Calculated properties

reaction Ti(N(CH3)2)2Cl2* + H* → Ti(N(CH3)2)Cl2* + HN(CH3)2* on Si-terminated C49-TiSi2(021) (axes a < c < b) by rev-vdW-DF2 → stretched Ti-N bond length in the TS geometry (bond breaking) 3.01 angstrom, N-H separation at the saddle point for the nascent bond 1.31 angstrom, ν‡ (magnitude of the imaginary frequency, fixed slab) 1280 cm^-1, net Bader charge of the adsorbate at the transition state -0.98 e, ZPE(TS) − ZPE(reactant state) -0.04 eV